{"formula": "bare InP(110)", "case": "band of the C-H stretch of CH3 bonded to N (the higher in wavenumber of 2 such; one mode per cell) at the reacting site after the step SiMe3(NMe2) → SiMe3* + NMe2*, 1.5 nm² cell", "xc": "GGA-PBEsol", "remark": "the product may have lower forms", "bond length averaged over the stretching bonds [Å]": 1.113}